band alignment in G0W0 (on r2SCAN's bands) gives a (001) slab of Mg$_5$Zn$_7$O$_{12}$ (Pm, no. 6) (remark: about 0.5 eV less on a face of like energy) an ionisation energy by G0W0 of 8.17 eV and an electron affinity by G0W0 at the most stable face of 3.75 eV. r2SCAN+rVV10 gives Sr$_2$BiTaO$_6$ (P2$_1$/c, no. 14) a volume of 14.6 Å³ per atom. r2SCAN predicts that a (11$\bar{2}$0) slab of LuAg$_4$Sc$_3$S$_8$ (R3m, no. 160) has a surface energy of 0.66 J/m². HSE06 gives MgAu2SnO4 (P2/m) a calculated least direct gap of 1.34 eV, a calculated band gap with spin-orbit coupling of 1.18 eV, a density of 9.29 g/cm³ and an energy above competing phases of 35 meV/atom.